Computed values

- ZB gallium arsenide, Cd replacing Ga, 1 out of 16: PBEsol (remark: doubtful: it includes the strain energy of another functional's geometry) energy of substitution 1.0 eV
- ordered WSi₁.₅Ge₀.₅ (Amm2), (010) surface plane, film thickness 9.1 Å: PBEsol surface energy 2.3 J/m²
- Pb₂SnSeTe₂ (P-3m1), (10-10) surface plane, film thickness 11.8 Å: r²SCAN+rVV10 ionization potential (IP) 4.6 eV
- Cd₂Zn₃S₃Te₂ (R3m), neutral vacancy on the Te sublattice (site 2 of 2), 30-site supercell, all Δμ = 0 relative to the elemental phases: SevenNet-l3i5 (machine-learned potential) formation enthalpy 2.7 eV